{"formula": "AlInGa2S6", "sg": "R3", "case": "neutral S vacancy (site 2 of 2), 30-atom cell, from the pure elements", "xc": "PBEsol+D3", "remark": "doubtful: it includes the strain energy of another functional's geometry", "formation energy [eV]": 2.57}
{"formula": "Na2PtO2", "sg": "Immm", "case": "Na_Pt^{0} defect, under -1.2% of biaxial strain in the (001) plane, 35-atom cell", "xc": "PBE", "mean outward shift of the defect site's first shell of neighbours [Å]": 0.161, "largest shift of a host atom [Å]": 0.161}